At the PET-OMat-S (machine-learned potential) level, tetragonal In3CuCo4 (P4/mmm, no. 123) shows a bulk modulus K of 122 GPa.
At the WC level, tetragonal Sn2InAu2Ag (P-4m2, no. 115) shows a bulk modulus K of 82 GPa.
According to MACE-MPA-0 (machine-learned potential), MoMn3S4 (P-43m) has a bulk modulus K of 23 GPa.
At the PET-OMAD-S (machine-learned potential) level, cubic SnGe5N8 (F-43m, no. 216) shows a bulk modulus K of 221 GPa.